Computed values

[transition-state theory on RPBE//r2SCAN+rVV10] (0001) face of β-Si₃N₄ carrying 6.0 Si–H and 6.0 NH per nm², etch step (*N)2(*NH)SiH + HF(g) + H2O(g) → (*N)2SiHF···*NH2 + H2O(g) (HF adding across the Si-N back bond (to *NH), with H2O as the proton's relay), 1.50 nm² cell (remark: r2SCAN+rVV10 missed its lab check on barriers; a lower path may exist): log10 of the rate constant in s⁻¹ for reaction from the adsorbed state at 25 °C = -11.1
[r2SCAN] a-In–Ga–Zn–O with cation ratio In:Ga:Zn = 3:1:2, In atom (bonded to 6 O; to 5 O without the defect; 3.88 Å from the defect) at an O vacancy (charge 0; the missing O was bonded to 4 In; nearest metals In at 2.0 Å, In at 2.1 Å, In at 2.2 Å, In at 2.6 Å and Ga at 3.5 Å) (remark: such values missed their lab check, which had only other elements; a learned potential made the glass; includes a lasting rearrangement of the glass): quadrupole coupling constant C_Q of ¹¹⁵In = -182 MHz, asymmetry parameter η of the electric field gradient tensor = 0.89
[r2SCAN] monoclinic O₂Zr (#14), nearest-neighbor Sc_Zr–Si_Zr pair, charge -1, C1 symmetry, atom: the defect's Si, with 4 O as neighbours: on-site force constant along the stiffest axis (all other atoms fixed) = 41.7 eV/Å², on-site force constant along the intermediate principal axis (all other atoms fixed) = 40.6 eV/Å², on-site force constant along the softest direction (all other atoms fixed) = 28.0 eV/Å²
[LDA on r2SCAN+rVV10 geometries] V_O point defect at the 180° DW on (010) in o-HfO₂ (Pca2_1), with the tetragonal pattern kept and the polar layers in register, at -1% biaxial strain across the polar axis, charge 0, defect at (0.25, 0.25, 0.25) of the non-polar parent's cell, 4-fold O site, one defect per 53 Å² of wall, wall moving with oxygen staying in its cation tetrahedron (remark: not checked against measurements; may be far too low, as this method favours a form midway through the step): easier-direction activation barrier for a domain-wall step across the defect = 0.093 eV, E_b (wall step through the defect, harder direction) = 0.191 eV, intrinsic domain-wall motion barrier (no defect) for the same wall area = 0.128 eV
[rev-vdW-DF2] adatom of sulfur on the (110)-oriented tantalum surface, 1.6 S atoms/nm², most stable site: max. host atom displacement = 0.11 Å, host-lattice strain energy = 0.10 eV
[harmonic transition-state theory on r2SCAN+rVV10//rev-vdW-DF2] Ta(CH₃)₃Cl₂* → Ta(CH₃)₃Cl* + Cl* over Al-terminated Al₃Ta(110) in the presence of 7.2 CH₃ per nm², 1.4 nm² cell (remark: the same calculation in rev-vdW-DF2 missed its lab check on clean surfaces' barriers; the layer has a lower arrangement that the search missed; only an estimate, as no saddle converged; may be too fast, as any rise to the separated fragments isn't counted): log10 of the rate constant of the forward reaction in s⁻¹ at 200 °C = -4.6, log10 of the rate constant of the forward reaction in s⁻¹ at 300 °C = -1.7, log10 of the rate constant of the forward reaction in s⁻¹ at 400 °C = 0.3, common logarithm of the reaction probability per surface collision from the gas phase at 300 °C, layer blocking not included = -15.4
[r2SCAN+rVV10] wurtzite-structure GaN containing 16.7 at.% calcium and 8.33 at.% niobium relative to total cations, stress-free, one quasi-random Ga36Ca8Nb4N48 cell: mean internal coordinate u = 0.3815
[LC-ωPBE-D3(BJ)/SMD//B3LYP-D4] aqueous cleavage of the Si-O bond of SiH(CH₃)₂-OSiH₃ (a cluster model of a silylated oxide or low-k film) by acid hydrolysis with H₃O⁺, 3 further explicit waters, etchant at 1 mol/L, associative path (remark: this method missed its lab check; probably too high, as the hydronium must stay beside the bond): Gibbs free energy barrier at 25 °C (largest rise from the reactants or any preceding minimum) = 87.3 kJ mol⁻¹, decadic logarithm of the Eyring–Polanyi rate per bond in s⁻¹ at 25 °C with etchant at 1 mol dm⁻³ = -2.5